Simulation summary

With HSE06, we obtain for the (110) surface of AgCu2 (I4/mmm) (7.7 Å film) a work function of 4.15 eV. Calculations on CrCu2Na2Te4 (010) (C2/m, No. 12) (4.0 Å film) with HSE06 yield a work function of 5.46 eV.